DFT results

When a B-for-C substitution in 4H-SiC (4H phase, -1 charge state, C_3v configuration) is calculated with RPBE at r2SCAN's lattice, the mean distance from B to 4 Si neighbours (for the defect's B) is 1.907 Å.